First-principles data

At the harmonic transition-state theory on r2SCAN+rVV10//rev-vdW-DF2 level, the H-transfer step from adsorbed CH2C(CH)OH to the Ru(10-11) surface, CH2C(CH)OH* → CH2C(CH)O* + H* (remark: the same calculation in rev-vdW-DF2 missed its lab check on barriers) shows a log10 of the forward rate constant in s⁻¹ (200 °C) of 4.4, a log10 of the forward rate constant in s⁻¹ (300 °C) of 5.9, a log10 of the forward rate constant in s⁻¹ (400 °C) of 7.0 and a log10 of the backward rate constant in s⁻¹ (300 °C, per site at unit coverages) of 1.4.